We ran r²SCAN+rVV10 on the band of the symmetric Ge-H stretch of GeH3 bonded to Ge (one mode per cell) at the reacting site after the step GeH4(g) → GeH3* + H* (at neighbouring atoms of two dimers in one row (bare Si and bare Ge)) on bare silicon (001) surface with a 2×1 reconstruction (2.4 nm² cell) (remark: not checked against measurements; this method's intensities are noisy on Si and Ge, and weak ones by twofold or more; the product may have lower forms) and found that its per-cell infrared absorption intensity for light polarized normal to the surface is 32 km/mol.

We ran r²SCAN+rVV10 on the band of the Si-O stretch of O bonded to Hf and Si (mixed with the symmetric Hf-O stretch of O bonded to Hf and Si; the higher in wavenumber of 2 such; one mode per cell) at the reacting site after the step O-H* + O-HfCl3* → (O)2HfCl2* + HCl (earlier: HfCl4 binds at O-H and loses Cl as HCl) on amorphous SiO2 slab bearing 4.1 OH per square nanometer of surface (1.5 nm² cell) (remark: not checked against measurements; one small patch, and a learned potential made the glass; the product may have lower forms) and found that its per-cell infrared absorption intensity for light polarized normal to the surface is 290 km/mol.